Calculated properties

a free-standing (011) film of 8 cation layers cut from monoclinic (P21/c) HfO2, with 3 H2O taken up on each face per 37 Å² cell by r2SCAN on r2SCAN+rVV10 geometries (remark: not checked against measurements; sensitive to the arrangement of H) => absolute difference in E$_{vac}$ between the top and bottom surfaces 0.01 eV
gas-phase reaction BMe2(NEt2) → BMe2 + NEt2 by r2SCAN-D4//PBE0-D3(BJ) (remark: not checked against measurements) => bond strength as the dissociation enthalpy at T = 298 K 473.0 kJ/mol